Simulation summary

At the HSE06 hybrid DFT level, rhombohedral BiCsO<sub>3</sub> (space group R-3) shows a calculated VBM–CBM gap of 2.41 eV.
According to HSE06 hybrid DFT, triclinic AuBr<sub>6</sub>CuK (space group P1) has a calculated direct band gap of 1.91 eV and a calculated SOC-corrected band gap of 1.83 eV.